[PET-OMAD-S (machine-learned potential)] monoclinic AsBePSn (Cc) (remark: without LO-TO splitting): maximum zone-center phonon frequency (no LO-TO splitting) = 582 cm^-1
[MACE-MPA-0 (machine-learned potential)] trigonal Mo-Rh-Pt compound Mo₃RhPt₂ (P3m1) (remark: without LO-TO splitting): maximum zone-center phonon frequency (no LO-TO splitting) = 243 cm^-1
[PET-OMat-S+D3(BJ) (machine-learned potential)] GeGaBiSe (P3m1) (remark: without LO-TO splitting): maximum zone-center phonon frequency (no LO-TO splitting) = 275 cm^-1
[PET-OMat-S (machine-learned potential)] tetragonal Mn-Al compound Mn₈Al (I4/mmm) (remark: without LO-TO splitting): maximum zone-center phonon frequency (no LO-TO splitting) = 366 cm^-1
[MACE-MPA-0 (machine-learned potential)] Ge2ZrSnO6 (Pm) (remark: without LO-TO splitting): maximum zone-center phonon frequency (no LO-TO splitting) = 645 cm^-1
[DFT (LDA)] orthorhombic Re-Fe compound Re₅Fe₃ (Cmmm) (remark: without LO-TO splitting): maximum zone-center phonon frequency (no LO-TO splitting) = 240 cm^-1
[EAM (force field)] tetragonal Pt-Pd-Fe compound Pt₂PdFe₉ (P4/mmm) (remark: without LO-TO splitting): maximum zone-center phonon frequency (no LO-TO splitting) = 262 cm^-1
[PET-OMat-S (machine-learned potential)] Zr3TaC2N2 (R-3m) (remark: without LO-TO splitting): maximum zone-center phonon frequency (no LO-TO splitting) = 640 cm^-1